Calculated properties

* Rh5Ga2As (Pbam): DFT (r2SCAN) bulk elastic modulus 204 GPa
* YBe3As3 (R-3): r²SCAN shifted to the HSE06 gap refractive index in the long-wavelength limit 3.33, high-frequency dielectric constant 11.1, n(589 nm) 4.34, optical anisotropy Δn in the long-wavelength limit 0.328, refractive-index anisotropy at 589 nm 0.743, energy at which direct absorption first reaches 1 per micrometre 1.64 eV